Computed values

According to r2SCAN+D4, Sb2AsSe (Cm, monoclinic) has an E_form of 0.0 eV atom⁻¹. At the r2SCANh level, Zr3GeO7 (C2/c, monoclinic) shows an E_form of -3.3 eV atom⁻¹. At the DFT (r2SCAN) level, CsScGaThTe2 (P3m1, trigonal) shows an E_form of -1.0 eV atom⁻¹. At the DFT (r2SCAN) level, TlLa6Hf10Se6S20 (C2/m, monoclinic) shows an E_form of -2.0 eV atom⁻¹.